DFT results

According to PBEsol, Mg3Au4Al (space group I4/mmm) has a compression modulus of 102 GPa. At the LDA level, Sr2Se3 (space group P-1) shows a compression modulus of 46 GPa. At the MACE-MPA-0 (machine-learned potential) level, Ta8Cr (space group I4/mmm) shows a compression modulus of 210 GPa. At the EAM (force field) level, Co3AlNi4 (space group P2/m) shows a compression modulus of 150 GPa. According to AM05, Rb2SBr4 (space group I4/mmm) has a compression modulus of 8 GPa. At the PET-OMAD-S (machine-learned potential) level, YAu4Hg2 (space group I4/mmm) shows a compression modulus of 115 GPa. At the PBEsol level, Mn2IrNi3Ga2 (space group P-4m2) shows a compression modulus of 194 GPa. At the AM05 level, Li2PdAl (space group F-43m) shows a compression modulus of 74 GPa. According to MACE-MPA-0 (machine-learned potential), TaCr7 (space group I4/mmm) (P = 6 GPa) has a compression modulus of 231 GPa. At the MACE-MPA-0 (machine-learned potential) level, ScTaNi4Ga2 (space group P-6m2) shows a compression modulus of 152 GPa. According to PET-OMat-S (machine-learned potential), CuNi2Sn (space group P4/mmm) has a compression modulus of 147 GPa. According to PBEsol, CsV2S2O (space group P4/mmm) has a compression modulus of 65 GPa.